Simulation summary

When the recoil ejection of O from the surface of clean W(110) surface after addition of 1.2 O/nm² (0.85 nm² slab at 0 K, outermost O launched along the outward normal, 3 bonds to substrate W) is calculated with DFT (r2SCAN), the mean length of its O-W bonds to the surface (before the kick) is 2.05 Å, the Bader charge on the kicked O atom before the kick is -1.07 e and the average net atomic charge (Bader) per W atom bonded to it before the recoil is applied is 0.27 e.